crystal; space group; system; theory; remark; calculated band-gap energy [eV]
KBrF; I4/mmm; -; M05-2X; -; 6.28
CsKCAs2; Cm; 3 + 3 superlattice; HSE; -; 1.90
In2S; Cmcm; -; HSE; -; 0.00
Au2ZnGeTe4; I-4; -; B3LYP; doubtful: the k-points may have missed a band edge, or a crossing of bands; 0.49